α-SnSe [Pnma], +3.6% shear strain between [100] and [010] | GAM | onset of strong absorption (10 per μm): 1.451 eV | reflectance at 589 nm: 49.16 % | refractive index at 589 nm: 4.657 | extinction coefficient at 589 nm: 2.154 | refractive index at 193 nm: 0.878 | extinction coefficient at 193 nm: 2.019 [experimental value: unstrained SnSe (Pnma): refractive index 3.8 (at 589 nm)]
Hf2SnS4Se2 [P3m1], -0.75% biaxial strain in the (0001) plane | rev-vdW-DF2 | onset of strong absorption (10 per μm): 1.695 eV | reflectance at 589 nm: 40.14 % | refractive index at 589 nm: 3.912 | extinction coefficient at 589 nm: 1.419 | refractive index at 193 nm: 2.011 | extinction coefficient at 193 nm: 2.515
AgAlO2 [Pna21], +1% biaxial strain in the (001) plane, other dimensions held | DFT-r2SCAN | onset of strong absorption (10 per μm): 4.082 eV | reflectance at 589 nm: 11.33 % | refractive index at 589 nm: 2.007 | extinction coefficient at 589 nm: 0.107 | refractive index at 193 nm: 2.076 | extinction coefficient at 193 nm: 0.551
Cs2CdSbH [P21/m, monoclinic] | DFT-PBEsol | onset of strong absorption (10 per μm): 1.651 eV | reflectance at 589 nm: 34.15 % | refractive index at 589 nm: 3.236 | extinction coefficient at 589 nm: 1.309 | refractive index at 193 nm: 1.014 | extinction coefficient at 193 nm: 1.221
Mg3BN3 [P4/mmm, tetragonal], -1% (001) biaxial strain | DFT-HSE06 | onset of strong absorption (10 per μm): 4.648 eV | reflectance at 589 nm: 12.57 % | refractive index at 589 nm: 2.097 | extinction coefficient at 589 nm: 0.053 | refractive index at 193 nm: 2.248 | extinction coefficient at 193 nm: 0.496
PbTiAs2O8 [C2/m, monoclinic] | DFT-r2SCAN | onset of strong absorption (10 per μm): 3.372 eV | reflectance at 589 nm: 13.74 % | refractive index at 589 nm: 2.178 | extinction coefficient at 589 nm: 0.000 | refractive index at 193 nm: 2.158 | extinction coefficient at 193 nm: 1.238
Al2PN [Amm2, orthorhombic] | r2SCAN+rVV10 | onset of strong absorption (10 per μm): 2.710 eV | reflectance at 589 nm: 25.40 % | refractive index at 589 nm: 2.992 | extinction coefficient at 589 nm: 0.327 | refractive index at 193 nm: 2.290 | extinction coefficient at 193 nm: 2.529
BaInCuS3 [Cmcm, orthorhombic] | DFT-HSE06 | onset of strong absorption (10 per μm): 2.630 eV | reflectance at 589 nm: 22.39 % | refractive index at 589 nm: 2.779 | extinction coefficient at 589 nm: 0.205 | refractive index at 193 nm: 2.759 | extinction coefficient at 193 nm: 1.622